First-principles data

crystal & functional & remark & segregation energy from the energetically most favorable site in bulk copper (negative if exothermic) [eV] \\
\hline
Mn diffusion along the Σ7 (111) twist grain boundary in fcc Cu & DFT (r2SCAN) & this method missed its lab check & -0.06 \\